NdIr2Ge2 (P4/nmm), 193Ir Mössbauer spectrum by r²SCAN → mean isomer shift against Ir metal 0.12 mm/s